Computed values

rhombohedral SrSnN₂ (R3̄m)
functional: r2SCAN+rVV10
calculated band gap: 1.56 eV

triclinic LaMg₂AsS₅ (P1̄)
functional: r2SCAN+rVV10
calculated band gap: 1.88 eV

monoclinic CdAlGeAs₃ (Cc)
functional: r2SCAN+rVV10
calculated band gap: 0.76 eV

cubic BaV₂F₁₂ (Fd3̄)
functional: r2SCAN0
calculated band gap: 6.47 eV

Co2TaO5 (P-1)
functional: hybrid DFT (HSE06)
calculated band gap: 3.00 eV

tetragonal MnGe₂ (I4/mcm)
functional: DFT (r2SCAN)
calculated band gap: 0.00 eV

cubic LiFeCr₄S₈ (F4̄3m)
functional: DFT (r2SCAN)
calculated band gap: 0.62 eV

La5Cr5O14 (C2/c)
functional: hybrid DFT (HSE06)
calculated band gap: 2.74 eV